Within PBEsol on HSE06 geometries, a Si vacancy neighboring H in an interstitial position in zinc-blende SiGe (an ordered alloy, charge -1, spin 1, about C3v symmetry, nucleus: Ge with 4 Si at 2.40 Å, 4.06 Å from the atom with the most spin, mean of 3 alike) (remark: the isotropic part lacks core polarization) is found to have an isotropic ⁷³Ge hyperfine coupling a of -3.61 MHz and an axial ⁷³Ge hyperfine coupling b (A∥ = a + 2b) of -0.69 MHz.

Within DFT-HSE06, a B substitutional neighboring a lattice vacancy in Ge (at the measured lattice, charge 0, spin 1/2, about Cs symmetry, nucleus: Ge with 4 Ge at 2.45 to 2.46 Å, 4.09 Å from the atom with the most spin) (remark: sensitive to the k-mesh; rough, as it's sensitive to the k-mesh; the isotropic part lacks core polarization) is found to have an isotropic ⁷³Ge hyperfine coupling a of -13.6 MHz and an axial ⁷³Ge hyperfine coupling b (A∥ = a + 2b) of -2.06 MHz.

A Ge vacancy neighboring H in an interstitial position in argutite (GeO2) (charge -2, spin 1/2, about Cs symmetry, nucleus: Ge with 6 O at 1.76 to 1.97 Å, 1.91 Å from the atom with the most spin) was studied in PBEsol on HSE06 geometries (remark: the isotropic part lacks core polarization), where its isotropic ⁷³Ge hyperfine coupling a equals 11.2 MHz and its axial ⁷³Ge hyperfine coupling b (A∥ = a + 2b) equals 0.22 MHz.